First-principles data

Crystal & Symmetry & Case & Functional & Result \\
\hline
CoNiSi4 & R-3m & -0.8% biaxial strain in the (11-20) plane & GFN1-xTB (tight binding) & energy relative to the unstrained cell 0.959 meV/atom; mean in-plane stress, positive in tension -1.387 GPa \\
Al$_2$CoMn & P4/mmm & ε$_{biax}$ = -1.2% in the (110) plane & MACE-MPA-0 (machine-learned potential) & energy relative to the unstrained cell 2.198 meV/atom; mean in-plane stress, positive in tension -2.408 GPa \\
Nb$_2$LaCsO$_7$ & P4/mmm & [001] axis strained by +2.25%, remaining dimensions unchanged & MACE-MPA-0 (machine-learned potential) & energy relative to the unstrained cell 2.019 meV/atom; uniaxial stress, positive in tension 1.633 GPa \\
ZnPdMn$_2$ & P4/mmm & +1% (001) biaxial strain, out-of-plane dimension fixed & PET-OMat-S (machine-learned potential) & energy relative to the unstrained cell 2.008 meV/atom; mean in-plane stress, positive in tension 2.115 GPa \\
NiPS$_3$ & C2/m & ε$_{biax}$ = +1% in the (001) plane & PET-OMat-S+D3(BJ) (machine-learned potential) & energy relative to the unstrained cell 1.742 meV/atom; mean in-plane stress, positive in tension 1.562 GPa \\
orthorhombic MgGeN$_2$ & - & ε$_{biax}$ = -1% in the (001) plane & PET-OMat-S+D3(BJ) (machine-learned potential) & energy relative to the unstrained cell 2.503 meV/atom; mean in-plane stress, positive in tension -3.473 GPa \\
Al$_2$GaInO$_6$ & R3 & ε$_{biax}$ = -1.2% in the (0001) plane & GGA-PBEsol & energy relative to the unstrained cell 4.764 meV/atom; mean in-plane stress, positive in tension -6.168 GPa \\
SnGeSi$_4$O$_{12}$ & C2 & ε$_{biax}$ = -1.6% in the (001) plane & SevenNet-l3i5 (machine-learned potential) & energy relative to the unstrained cell 1.531 meV/atom; mean in-plane stress, positive in tension -1.108 GPa \\
CrTi$_2$ZrC$_4$ & C2/m & ε$_{biax}$ = -1% in the (001) plane & PET-OMat-S (machine-learned potential) & energy relative to the unstrained cell 3.237 meV/atom; mean in-plane stress, positive in tension -4.995 GPa \\
PbAg$_4$SrO$_4$ & C2 & ε$_{biax}$ = +3% in the (010) plane & GGA-PBE & energy relative to the unstrained cell 7.339 meV/atom; mean in-plane stress, positive in tension 2.074 GPa \\
WMoPb$_2$O$_8$ & I-4 & uniaxial strain ε = -2% along [110] & GGA-PBEsol & energy relative to the unstrained cell 1.813 meV/atom; uniaxial stress, positive in tension -1.879 GPa \\
W5Mo2C7 & Cm & +3.6% uniaxial strain along [001], other dimensions held & PET-OMAD-S (machine-learned potential) & energy relative to the unstrained cell 26.31 meV/atom; uniaxial stress, positive in tension 21.96 GPa \\
Ga$_8$PAs$_6$Sb & Pmm2 & ε$_{biax}$ = +1% in the (001) plane & GFN1-xTB (tight binding) & energy relative to the unstrained cell 1.176 meV/atom; mean in-plane stress, positive in tension 0.769 GPa \\
Zn$_2$CdMg$_3$O$_6$ & Cm & +2.4% (001) biaxial strain, out-of-plane dimension fixed & MACE-MPA-0 (machine-learned potential) & energy relative to the unstrained cell 10.88 meV/atom; mean in-plane stress, positive in tension 5.303 GPa \\
TiAl$_2$Ba$_3$O$_8$ & Cm & ε$_{biax}$ = +1% in the (001) plane & MACE-MPA-0 (machine-learned potential) & energy relative to the unstrained cell 1.104 meV/atom; mean in-plane stress, positive in tension 1.115 GPa \\
NbHf$_3$N$_4$ & R-3m & ε$_{biax}$ = -1% in the (0001) plane & RPBE & energy relative to the unstrained cell 3.066 meV/atom; mean in-plane stress, positive in tension -4.191 GPa \\
AlScCu$_2$O$_4$ & C2/m & uniaxial strain ε = -1% along [010] & PET-OMat-S+D3(BJ) (machine-learned potential) & energy relative to the unstrained cell 0.724 meV/atom; uniaxial stress, positive in tension -2.064 GPa \\
Al$_3$In$_2$P$_2$As$_3$ & R3m & -1.5% (11-20) biaxial strain, out-of-plane dimension fixed & MACE-MPA-0 (machine-learned potential) & energy relative to the unstrained cell 5.998 meV/atom; mean in-plane stress, positive in tension -2.699 GPa \\
Co3GeSi2 & Cmmm & -1% biaxial strain in the (010) plane & PET-OMat-S (machine-learned potential) & energy relative to the unstrained cell 1.325 meV/atom; mean in-plane stress, positive in tension -1.923 GPa \\
α-BeO & - & +2.25% shear deformation between [0001] and [11-20] & GGA-PBEsol & energy relative to the unstrained cell 1.487 meV/atom; shear stress 3.078 GPa \\
ZnMgO$_2$ & Cm & uniaxial strain ε = +4.5% along [001] & rigid-ion Morse (force field) & energy relative to the unstrained cell 7.722 meV/atom; uniaxial stress, positive in tension 4.806 GPa \\
Mo$_4$NbEr & F-43m & uniaxial strain ε = +2% along [110] & SevenNet-l3i5 (machine-learned potential) & energy relative to the unstrained cell 2.094 meV/atom; uniaxial stress, positive in tension 1.886 GPa \\
wurtzite GaN & P6$_3$mc & ε$_{biax}$ = +1.5% in the (0001) plane & GGA-PBEsol & energy relative to the unstrained cell 6.471 meV/atom; mean in-plane stress, positive in tension 6.081 GPa \\
HfSe$_2$ & - & nanosheet, +2.4% in-plane uniaxial strain perpendicular to the shortest lattice vector & GGA-PBEsol & energy relative to the unstrained cell 4.699 meV/atom; uniaxial stress, positive in tension 1.617 N/m \\